With r2SCAN+rVV10, we obtain for the Pd2B(101)/Pd5B2(100) interface (remark: the work of separation missed its lab check) a contact potential difference Φ(Pd2B) − Φ(Pd5B2) of 0.11 eV.

Calculations on Pm-3m Ti3InN(110) on Fd-3m Bi2Ru2O7(110) with r2SCAN+rVV10 (remark: the work of separation and contact potential missed their lab checks) yield a contact potential difference Φ(Ti3InN) − Φ(Bi2Ru2O7) of -1.03 eV.

Calculations on P21/c Co2Al9(101) on Pbcn W2C(101) with r2SCAN+rVV10 (remark: the work of separation and contact potential missed their lab checks) yield a contact potential difference Φ(Co2Al9) − Φ(W2C) of -0.07 eV.

Calculations on Pm-3m ZrRu(100) on Pnnm PtGe2(101) with r2SCAN+rVV10 (remark: the work of separation and contact potential missed their lab checks) yield a contact potential difference Φ(ZrRu) − Φ(PtGe2) of -0.16 eV.

With r2SCAN+rVV10, we obtain for the PrMg2(111)/ZrB12(111) interface (remark: the work of separation and contact potential missed their lab checks) a contact potential difference Φ(PrMg2) − Φ(ZrB12) of -1.54 eV.

Calculations on the TaN(11-20) (P-62m)/Sn(101) interface with r2SCAN+rVV10 yield a contact potential difference Φ(TaN) − Φ(Sn) of 0.93 eV.